Q: What does r²SCAN+U+rVV10 give for Fe7Ge5O18 in P1?
A: The rigidity modulus is 67 GPa and the E-modulus is 182 GPa.

Q: What does DFT (r2SCAN) give for a (10-11)-oriented surface of CeGa2 in P6/mmm?
A: The electron work function is 3.6 eV.

Q: What does DFT (r2SCAN) give for Sr2Ga2TaSbO10 in P-1?
A: The D_calc is 5.99 g/cm3, the E_hull (compound itself excluded from the hull) is -3 meV atom⁻¹ and the crystal binding energy relative to isolated atoms is 5.62 eV/atom.

Task: estimate the DFT (r2SCAN) result for a (131)-oriented surface of Co2Ni3Th in Cmmm.
Answer: surface energy per unit area 2.0 J m-2

Task: estimate the DFT (r2SCAN) result for CrGaNi6 in P4/mmm.
Answer: D_calc 8.97 g/cm3, E_hull (compound itself excluded from the hull) 9 meV atom⁻¹, crystal binding energy relative to isolated atoms 4.41 eV/atom and D(E_F) 0.91 per eV per atom

Task: estimate the hybrid DFT (HSE06) result for Nd3NSe3 in Pnma.
Answer: D_calc 6.35 g/cm3 and E_hull (compound itself excluded from the hull) -6 meV atom⁻¹

Q: What does DFT (r2SCAN) give for a (211)-oriented surface of B2 BePd?
A: The electron work function is 4.6 eV.

Q: What does DFT (r2SCAN) give for Mn3Pd in P-4m2?
A: The maximum local magnetic moment is 3.97 μB, the magnetisation μ_0M is 0.00 T, the absolute value of the spin polarization at E_F is 0.00 % and the ferromagnetic stabilization energy relative to the lowest competing magnetic order is -191 meV per magnetic atom.

Q: What does isotropic Eliashberg theory in r²SCAN give for HfZr3O in Pm-3m?
A: The r2SCAN-based critical temperature within the isotropic Migdal–Eliashberg formalism is 0.5 K.

Q: What does DFT (LDA) give for CuGe2As3 in Cc (compare: mixture)?
A: The LDA equilibrium volume is 21.22 Å3/atom and the formation energy in the local density approximation is -0.014 eV/atom.

Task: estimate the DFT (r2SCAN) result for Cr4MgS8 in F-43m.
Answer: compression modulus 65 GPa

Task: estimate the r²SCAN+rVV10 result for padmaite (BiPdSe).
Answer: transport spin polarisation P_t (negative for minority spin) 0.00 %, r.m.s. velocity on the Fermi surface 4.05 10⁵ m/s, smallest principal plasma frequency 2.90 eV, resistivity scaling figure of merit ρ_0 × λ 27.0 10⁻¹⁶ Ω m², ρλ along the best axis 27.0 10⁻¹⁶ Ω m² and product of bulk resistivity and mean free path along the least favourable axis 27.0 10⁻¹⁶ Ω m²

Q: What does phonons alone in r²SCAN, at 300 K give for Cu7Ga3Li2 in I4/mmm?
A: The electron λ_mfp (300 K, r2SCAN) is 12.4 nm.

Task: estimate the r²SCANh result for Pb4S5Sn in I4/mmm.
Answer: computed E_g (direct) 0.54 eV, D_calc 7.04 g/cm3 and E_hull (compound itself excluded from the hull) 30 meV atom⁻¹

Task: estimate the r²SCANh result for GaO6Sb3 in Cc.
Answer: average volume per atom 16 Å3/atom

Task: estimate the DFT (r2SCAN) result for Ta4Ni3 in P6/mmm.
Answer: transport spin polarisation P_t (negative for minority spin) 0.00 %, smallest principal plasma frequency 3.65 eV, largest plasma energy ħω_p along any direction 5.78 eV, resistivity scaling figure of merit ρ_0 × λ 9.4 10⁻¹⁶ Ω m², ρλ along the best axis 5.9 10⁻¹⁶ Ω m² and product of bulk resistivity and mean free path along the least favourable axis 13.4 10⁻¹⁶ Ω m²

Task: estimate the r²SCAN+DMFT at 600 K with a fixed double counting result for B2CoMn2 in Cmmm.
Answer: DMFT luminous transmittance of a 10 nm thick metallic film 21 %, energy gap of the paramagnetic phase in the DMFT optical-response calculation 0.0 eV, ratio of DMFT to DFT optical spectral weight up to 0.5 eV 75 %, DMFT absorption coefficient at 5000 nm 33.1 per μm, R(5000 nm) from DMFT 87 % and share of incident solar energy absorbed by a flat surface in DMFT 39.2 %

Q: What does r²SCAN+rVV10 give for In8Se in I4/mmm?
A: The E_f is -0.1 eV/atom.

Q: What does hybrid DFT (HSE06) give for Sc2Zr2O7 in C2/m?
A: The computed E_g (direct) is 5.97 eV.

Q: What does DFT (PBEsol) give for BaLa2O2 in I4/mmm?
A: The rigidity modulus is 14 GPa and the E-modulus is 34 GPa.

Q: What does hybrid DFT (HSE06) give for Zn2SnGeP4 in I-4?
A: The computed E_g (direct) is 2.02 eV and the bandgap calculated with spin–orbit coupling (SOC) is 1.85 eV.

Task: estimate the r²SCAN+rVV10 result for a (40-1)-oriented surface of Ga2InTe3 in C2/m.
Answer: surface energy per unit area 0.2 J m-2

Q: What does DFT (r2SCAN) give for Au4BaGa4 in I4/m?
A: The D_calc is 10.35 g/cm3, the E_hull (compound itself excluded from the hull) is -1 meV atom⁻¹, the crystal binding energy relative to isolated atoms is 3.48 eV/atom and the D(E_F) is 0.18 per eV per atom.

Task: estimate the DFT (r2SCAN) result for the (210) surface of MnFeCo2 in Fm-3m.
Answer: surface energy per unit area 2.7 J m-2

Q: What does r²SCAN+rVV10 give for O5PaV in C2/c?
A: The magnetization M is 0.0 μB per atom.

Task: estimate the r²SCAN with independent particles and r²SCANh's gap, at 589 nm result for LuNaO2 in R-3m (gap: own, wavelength: 589, thickness: 500).
Answer: refractive index at 589 nm (for photon energies below the direct gap) 1.87 and double refraction at 589 nm (if that is longer than the direct-gap wavelength) 0.098

Task: estimate the DFT (r2SCAN) result for a (001)-oriented surface of MgPd3Sn in Cmcm.
Answer: surface energy per unit area 1.1 J m-2

Task: estimate the r²SCAN, from the optical spectrum result for Mo2Nb3Ru in P-3m1.
Answer: intraband plasma energy ħω_p 6.02 eV

Task: estimate the Boltzmann equation in the hybrid HSE06 result for SnGeSi2 in I-42d.
Answer: HSE06 BTE fraction of phonon thermal conductivity arising from intermode tunneling at 300 K 0.35 %, maximum-to-minimum directional phonon thermal conductivity ratio at 300 K from HSE06 1.12, HSE06 lattice thermal conductivity along the least conductive direction at 300 K 52.78 W/(m K), mean fractional phonon linewidth ⟨Γ/ω⟩ at T = 300 K from HSE06 0.2 % and average lattice thermal conductivity at 300 K from the Boltzmann transport equation (HSE06) 56.99 W/(m K)

Q: What does r²SCAN+rVV10 give for Dy2Se2S in Pnma?
A: The mean refractive index change per unit pressure is 14.96 10⁻³ per GPa, the stress-optical constant C_max is 10.27 per TPa, the maximum acousto-optic figure of merit M_2 for longitudinal waves is 17.68 10⁻¹⁵ s³/kg and the max. Brillouin FOM (n⁷p²/ρv) is 751.3 10⁻⁹ m² s/kg.

Q: What does DFT (r2SCAN) give for CaPbTe2 in R-3m?
A: The E_f is -1.2 eV/atom.

Task: estimate the DFT (PBEsol) result for MgP2Zn2 in P-3m1 (temperature: 300).
Answer: lattice thermal conductivity along the most conductive direction at 300 K from the Boltzmann transport equation with PBEsol 4.33 W/(m K), orientation-averaged κ_ph at 300 K with all elements monoisotopic, from PBEsol Boltzmann transport 3.91 W/(m K), relative contribution of four-phonon processes to the scattering of heat-carrying modes at 300 K, from the Boltzmann transport equation with the PBEsol functional 12.0 %, phonon mean free path at 50% cumulative lattice thermal conductivity at 300 K (BTE, PBEsol) 18.2 nm, κ_lat (a axis, 300 K, PBEsol BTE) 4.33 W/(m K) and b-axis lattice thermal conductivity κ_lat at 300 K (PBEsol, phonon BTE) 4.33 W/(m K)